r2SCAN predicts that CdLi4N2 (Immm) has a density of 2.82 g/cm³, an energy above competing phases of 74 meV/atom and a cohesive energy of 2.73 eV/atom.
r2SCAN predicts that Li5P2Pt2 (R-3m) has a density of 6.51 g/cm³, an energy above competing phases of 18 meV/atom, a cohesive energy of 3.67 eV/atom and a states at Fermi level of 0.13 per eV per atom.
r²SCAN+rVV10 gives CCl2ScY (R3m) a density of 3.63 g/cm³, an energy above competing phases of 30 meV/atom and a cohesive energy of 5.62 eV/atom.
r²SCAN+rVV10 predicts that Ti2BN (Cmcm) has a density of 4.99 g/cm³, an energy above competing phases of 17 meV/atom, a cohesive energy of 6.72 eV/atom and a states at Fermi level of 0.34 per eV per atom.
r2SCAN gives PdTlYb (P-62m) a density of 11.98 g/cm³, an energy above competing phases of -47 meV/atom, a cohesive energy of 3.41 eV/atom and a states at Fermi level of 0.82 per eV per atom.
r²SCAN+rVV10 gives LaLiPbSe3 (Imm2) a density of 6.02 g/cm³, an energy above competing phases of 41 meV/atom and a cohesive energy of 4.36 eV/atom.
In the lab, MgO (Fm-3m) shows a density of 3.58 g/cm³ (magnesia) and a cohesive energy of 1000 kJ/mol (enthalpy of atomization). r2SCAN gives magnesium monoxide (Fm-3m) a density of 3.60 g/cm³, an energy above competing phases of -1570 meV/atom and a cohesive energy of 5.25 eV/atom.
Experimentally, CdGa2S4 (I-4) has a density of 4.03 g/cm³ (defect chalcopyrite). r²SCAN+rVV10 gives defect chalcopyrite CdGa2S4 (I-4) a density of 4.03 g/cm³, an energy above competing phases of -30 meV/atom and a cohesive energy of 3.66 eV/atom.
r2SCAN gives thorium(IV) tungstate (I4/m) a density of 5.66 g/cm³ and an energy above competing phases of 14 meV/atom.
r2SCAN predicts that Li2IrN (P6/mmm) has a density of 7.33 g/cm³, an energy above competing phases of 60 meV/atom, a cohesive energy of 4.05 eV/atom and a states at Fermi level of 0.18 per eV per atom.
When GeTeTh (tetragonal) is measured, the density is 8.97 g/cm³ (powder, X-ray density). r²SCAN+rVV10 predicts that GeTeTh (P4/nmm) has a density of 8.75 g/cm³, an energy above competing phases of 44 meV/atom, a cohesive energy of 5.38 eV/atom and a states at Fermi level of 0.20 per eV per atom.
In the lab, LaNi5 (P6/mmm) shows a density of 8.3 g/cm³. r2SCAN gives CaCu5-type lanthanum pentanickel a density of 8.56 g/cm³, an energy above competing phases of -42 meV/atom, a cohesive energy of 4.77 eV/atom and a states at Fermi level of 0.70 per eV per atom.
r2SCAN predicts that Be2PtRh (P4/mmm) has a density of 12.07 g/cm³, an energy above competing phases of 34 meV/atom, a cohesive energy of 5.45 eV/atom and a states at Fermi level of 0.21 per eV per atom.
PBEsol predicts that NaO6Te2 (C2/m) has a density of 4.43 g/cm³.
r²SCAN+rVV10 gives Cs2GeSTe2 (C2/m) a density of 4.22 g/cm³, an energy above competing phases of 17 meV/atom and a cohesive energy of 3.20 eV/atom.
r²SCAN+D4 gives I3Li (P4_2/mcm) a density of 3.42 g/cm³.
r²SCAN+rVV10 gives Mo3Te2S4 (Cmcm) a density of 5.95 g/cm³ and a cohesive energy of 4.68 eV/atom.
r2SCAN predicts that Nb6AuCd (Pm-3) has a density of 9.95 g/cm³, an energy above competing phases of 92 meV/atom, a cohesive energy of 5.37 eV/atom and a states at Fermi level of 1.36 per eV per atom.
r2SCAN predicts that Au3SiTl (Amm2) has a density of 12.58 g/cm³, an energy above competing phases of -22 meV/atom, a cohesive energy of 3.49 eV/atom and a states at Fermi level of 0.153 per eV per atom.
PBEsol predicts that Ba2F6OTi (Cc) has a density of 4.99 g/cm³.
In experiments on ZrP2O7 (cubic, Pa-3), the density is 3.135 g/cm³. vdW-DF3-opt2 gives zirconium(IV) pyrophosphate (R-3) a density of 2.80 g/cm³ and an energy above competing phases of 7 meV/atom.
PBEsol gives Zr6RuPbSe (P-6) a density of 8.43 g/cm³ and a states at Fermi level of 0.97 per eV per atom.
r2SCAN predicts that GeInNi5 (P4/mmm) has a density of 8.90 g/cm³, a cohesive energy of 4.31 eV/atom and a states at Fermi level of 0.735 per eV per atom.
r2SCAN gives Ag2Cl5K3 (Imm2) a density of 3.14 g/cm³, an energy above competing phases of 24 meV/atom and a cohesive energy of 3.05 eV/atom.
r²SCAN+U gives Li4Ni3O9Ti2 (C2/m) a density of 4.67 g/cm³ and an energy above competing phases of 22 meV/atom.
r2SCAN gives Br4HgTl2 (P4/mmm) a density of 6.96 g/cm³, an energy above competing phases of 25 meV/atom and a cohesive energy of 2.21 eV/atom.
r2SCAN gives BiIn6Sr (P4/mmm) a density of 7.24 g/cm³, a cohesive energy of 2.53 eV/atom and a states at Fermi level of 0.48 per eV per atom.
r2SCAN gives OsTi2 (I4/mmm) a density of 10.33 g/cm³, an energy above competing phases of 44 meV/atom, a cohesive energy of 6.36 eV/atom and a states at Fermi level of 1.04 per eV per atom.
r2SCAN predicts that Zn4N2Te (I-4) has a density of 4.85 g/cm³, an energy above competing phases of 59 meV/atom and a cohesive energy of 2.66 eV/atom.
PBEsol gives Al5H2Si3Sr5 (R3m) a density of 3.14 g/cm³ and a states at Fermi level of 0.42 per eV per atom.
r2SCAN gives AuKSe (Cmcm) a density of 5.81 g/cm³, an energy above competing phases of -20 meV/atom and a cohesive energy of 3.12 eV/atom.
r2SCAN predicts that Si8BAs (P1) has a density of 2.77 g/cm³, an energy above competing phases of 50 meV/atom and a cohesive energy of 4.63 eV/atom.